DFT results

| formula | symmetry | theory | net magnetic moment μ [μ_B/atom] |
|---|---|---|---|
| LiSiBO4 | #82 | DFT-HSE06 | 0.00 |